Q: What does r²SCAN+rVV10 give for gaseous AlFCl2?
A: The ΔE for 2 monomers → dimer, per dimer is -2.11 eV.